| formula | space group | method | result |
|---|---|---|---|
| Au$_3$In$_4$N$_5$Sr$_8$ | No. 71 | DFT-r2SCAN | nitrogen 2p occupation number per atom 4.7; normalized first moment of the occupied N 2p projected density of states about E$_F$ -2.55 eV |
| C$_4$H$_{12}$Cl$_2$FeO$_4$ | No. 14 | r²SCAN+rVV10 | average Bader charge of Fe 1.47 e; average Bader charge of H 0.25 e; average Bader charge of C 0.45 e; average Bader charge of O -1.19 e; average Bader charge of Cl -0.73 e |